First-principles data

r2SCAN+U run on Mg6NiCoO8 (P4/mmm) finished: second-order elastic constant C11 = 322 GPa, second-order elastic constant C12 = 103 GPa, second-order elastic constant C13 = 103 GPa, second-order elastic constant C33 = 320 GPa, second-order elastic constant C44 = 137 GPa, second-order elastic constant C66 = 138 GPa